Calculated properties

Calculations on ordered Ta0.5Nb1.5Au in #38 with MS-PBEl yield an average volume per atom of 17.3 Å³ per atom.
With PET-MAD-S 1.6 (machine-learned potential), we obtain for Ba4ZnIn in #123 (remark: without LO-TO splitting) a maximum zone-center phonon frequency (no LO-TO splitting) of 96 cm⁻¹.